RPBE ΔSCF on r2SCAN+rVV10 geometries run on bare Mo(110) surface, C atom (in C2H5; bonded to 2 H and C, and to 3 Mo of the surface) of the adsorbed product of the step ZnEt2 → ZnEt* + Et*, surface coverage 0.89 nm⁻² (remark: not checked against measurements; the product may have lower forms) finished: C 1s BE shift referenced to C with 3 H and one C as bonded neighbours in diethyl zinc vapour, after addition of the adsorbate-free substrate's work function = -1.27 eV
PBEsol ΔSCF on r2SCAN+rVV10 geometries run on NH2/H-terminated Si(100)-(2×1) (one of each per dimer, all NH2 on the same side of the dimer row), C atom (in C5H8O2; bonded to 3 H and C; one of 2 alike) of reacted acetylacetone (enol) (inserted into a surface Si-Si bond), surface coverage 0.85 nm⁻² (remark: not checked against measurements; other products may be lower) finished: C 1s binding energy shift relative to C bonded to 3 H and C in gas-phase Hacac (1.49 Å from its heavy neighbor) = -1.82 eV
PBEsol ΔSCF on r2SCAN+rVV10 geometries run on amorphous SiO2 with 4.1 OH per nm², C atom (bonded to 3 H and Al; one of 2 alike) of intact adsorbed AlMe2Cl, coverage 0.69 per nm² (remark: not checked against measurements; one small patch, and a learned potential made the glass; the surface is metastable, as it has a lower form) finished: C 1s BE shift from the vapor-phase Me2AlCl value for C with bonds to 3 H and Al = -1.40 eV
RPBE ΔSCF on r2SCAN+rVV10 geometries run on Ru(0001), with a quarter layer of O in hcp hollows (2×2), C atom (bonded to H, 2 C and Ru; C-C 1.42 to 1.51 Å, C-Ru 2.21 Å; one of 3 alike) of intact adsorbed (benzene)(1,3-cyclohexadiene)ruthenium, coverage 0.99 per nm² (remark: not checked against measurements; the hole is probably overscreened in this small cell) finished: core-level C 1s binding-energy shift (relative to C bonded to H, 2 C and Ru in gaseous Ru(C6H6)(chd), 1.43, 1.52 and 2.16 Å from its heavy neighbours, after adding the adsorbate-free surface's work function) = -0.08 eV
PBEsol ΔSCF on r2SCAN+rVV10 geometries run on hydroxylated monoclinic HfO2(-111) surface (2.3 terminal OH/nm², 2.3 bridging OH/nm²), C atom (in C6H15HfN2; bonded to 3 H and N; one of 2 alike) of the adsorbed product of the step O-Hf(NEtMe)3* → O-Hf(NEtMe)(NMeCHMe)* + HNEtMe (earlier: Hf(NEtMe)4 binds at O-H and loses NEtMe as HNEtMe), surface coverage 0.76 nm⁻² (remark: not checked against measurements; the product may have lower forms) finished: C 1s core-level shift relative to C bonded to 3 H and one N in gas-phase Hf(NEtMe)4 = -0.22 eV
PBEsol ΔSCF on r2SCAN+rVV10 geometries run on bare amorphous InGaZnO4 substrate, C atom (in C2H8NSi; bonded to 3 H and N; C-N 1.48 Å) of reacted SiH3(NMe2) (split into C2H8NSi (on O and Zn) and H (on Ga)), surface coverage 0.86 nm⁻² (remark: not checked against measurements; one small patch, and a learned potential made the glass; other products may be lower) finished: core-level C 1s binding-energy shift (relative to C bonded to 3 H and N in gaseous SiH3(NMe2)) = 0.40 eV
RPBE ΔSCF on r2SCAN+rVV10 geometries run on O-covered Ir(111) (0.25 ML, fcc sites, 2×2), C atom (in CH3In; bonded to 3 H and In) of reacted InMe3 (split into CH3In (on Ir) and 2 × CH3 (on Ir)), surface coverage 0.98 nm⁻² (remark: not checked against measurements; other products may be lower) finished: C 1s XPS chemical shift vs. gas-phase In(CH3)3 (C bonded to 3 H and In) after adding the surface's pre-adsorption work function = 0.06 eV
HSE06 ΔSCF on r2SCAN+rVV10 geometries run on bare (10-10) face of AlN, C atom (in C2H6N; bonded to 3 H and N; one of 2 alike) of the adsorbed product of the step SiMe3(NMe2) → SiMe3* + NMe2*, surface coverage 1.08 nm⁻² (remark: not checked against measurements; the product may have lower forms) finished: C 1s core-level shift relative to C bonded to 3 H and one N in gas-phase SiMe3(NMe2) = -1.21 eV
PBEsol ΔSCF on r2SCAN+rVV10 geometries run on bare RuAl(110), C atom (in C2H5Zn; bonded to 3 H and C) of reacted ZnEt2 (split into C2H5Zn (on Ru) and C2H5 (on Ru)), coverage 1.00 per nm² (remark: not checked against measurements; other products may be lower; a charge-transfer final state, so the main line may lie higher) finished: C 1s BE shift referenced to C with 3 H and one C as bonded neighbours in diethyl zinc vapour, after addition of the adsorbate-free substrate's work function = -1.21 eV
r2SCAN ΔSCF run on 4H-SiC [P63mc, #186], point defect S_Si, 4H polytype, charge +2, on the Si site with 4 C at 1.88 to 1.89 Å, atom: C with 1 S at 1.80 Å and 3 Si at 1.95 to 1.96 Å, 1.8 Å from the defect (remark: such values missed their lab check) finished: C 1s XPS chemical shift vs. the equivalent site in the defect-free crystal = 2.31 eV, C 1s core-level shift with respect to the site-averaged pristine bulk value = 2.28 eV, initial-state contribution to the C 1s core-level shift relative to the same site in the perfect crystal = 2.50 eV, screening contribution to the C 1s binding-energy shift with respect to the corresponding site in the pristine crystal = -0.19 eV
PBEsol ΔSCF on r2SCAN+rVV10 geometries run on hydroxylated α-Al2O3(0001), with 15.3 bridging OH per nm², C atom (in C8H8O2Ru; bonded to O and Ru; one of 2 alike) of the adsorbed product of the step Ru(chd)(CO)3 → Ru(chd)(CO)2* + CO (chd = 1,3-cyclohexadiene), coverage 0.73 per nm² (remark: not checked against measurements; the product may have lower forms) finished: core-level C 1s binding-energy shift (relative to C bonded to O and Ru in gaseous Ru(chd)(CO)3) = -1.96 eV
HSE06 ΔSCF run on SiO2 on (11-20) 4H-SiC, C atom (bonded to 1 O at 1.45 Å and 3 Si at 1.86 to 1.92 Å; 2.2 Å from the defect's centre; 0.7 Å into the 4H-SiC from the interface) at a Si dangling bond (backed by three C) with added F (charge 0; 0.2 Å into the 4H-SiC from the interface) in a stack (remark: atoms' shifts narrowly missed their lab check; one small model of the interface) finished: C 1s core-level shift (CLS) referenced to the same atom in the defect-free cell = 0.05 eV